manganese rhodium boride Mn2Rh6B (Fm-3m, #225), (1 1 1) slab, thickness t = 4.5 Å by DFT-r2SCAN => average distance from each atom to its closest neighbor 2.176 angstrom, slab thickness between the outermost nuclei 2.245 angstrom, shortest interatomic distance 2.025 angstrom